Computed values

Within PET-OMat-S (machine-learned potential), Al2Co2Sn [P-3m1, no. 164] is found to have a min. optical phonon freq. at Γ (imag. as negative) of 131.3 cm^-1.
CaH4Ti [R-3m, no. 166] was studied in HISS, where its min. optical phonon freq. at Γ (imag. as negative) equals 180.4 cm^-1.
Co3MoSi2 [P4/mmm, no. 123] was studied in SevenNet-l3i5 (machine-learned potential), where its min. optical phonon freq. at Γ (imag. as negative) equals 90.83 cm^-1.
Within PET-OMat-S (machine-learned potential), NbTaW6 [Cmmm, no. 65] is found to have a min. optical phonon freq. at Γ (imag. as negative) of 138.5 cm^-1.
BaNbP2 [R-3m] was studied in PBEsol, where its min. optical phonon freq. at Γ (imag. as negative) equals 94.12 cm^-1.
Within EAM (force field), Cu3Pt9Al4 [Amm2] (remark: doubtful: it relaxed to a cell whose proportions differ from the given one's by over 8%) is found to have a min. optical phonon freq. at Γ (imag. as negative) of 70.45 cm^-1.
Pb2Ca2Sb2Se [I4/mmm] was studied in WC, where its min. optical phonon freq. at Γ (imag. as negative) equals -55.04 cm^-1.
Ti4AgAl5 [P4/mmm] was studied in EAM (force field), where its min. optical phonon freq. at Γ (imag. as negative) equals 37.38 cm^-1.
Ga5SiTe4 [I4/m, no. 87] was studied in PET-OMat-S (machine-learned potential), where its min. optical phonon freq. at Γ (imag. as negative) equals -35.95 cm^-1.
Within SevenNet-l3i5 (machine-learned potential), Al5Ni2Pt [Imm2, no. 44] is found to have a min. optical phonon freq. at Γ (imag. as negative) of -30.68 cm^-1.
F2HTl [P63/mmc, no. 194] was studied in SevenNet-0 (machine-learned potential), where its min. optical phonon freq. at Γ (imag. as negative) equals 14.78 cm^-1.
Ti6Ga2C [P4/mmm] was studied in PBEsol, where its min. optical phonon freq. at Γ (imag. as negative) equals 139.3 cm^-1.